We ran r2SCAN+rVV10 on the etch step PF3(g) → F (on 1 Si) + PF2 (on 1 N and 1 Si) (PF3 breaking its P-F bond) on uncovered (0001) surface of beta-phase Si3N4 (cell area 1.50 nm²) (remark: the saddle covers only a later part of the step; the surface is metastable, as it has a lower form; so low a frequency is only rough) and found that its lower bound on the transition state's imaginary frequency is 104 cm-1.
When the etch step *Y + *OH + HBr(g) → *Y-Br + H2O(g) (HBr turning OH into H2O; once the site has reacted with 1 HBr) on pristine (111) facet of bixbyite-phase Y2O3 (cell area 1.94 nm²) is calculated with r2SCAN+rVV10 (remark: so low a frequency is only rough), the lower bound on the transition state's imaginary frequency is 146 cm-1.